| Compound | Symmetry | Method | Result |
|---|---|---|---|
| Al<sub>12</sub>Mg<sub>12</sub>Ca<sub>5</sub> | I-43m, cubic | r2SCAN meta-GGA | net magnetic moment μ 0.0 μB/atom |
| Tl4CdF6 | R-3 | HSEsol | computed direct gap E<sub>g</sub>^dir 4.58 eV; mass per unit volume 7.48 g/cm³; decomposition energy (negative if stable) 26 meV per atom |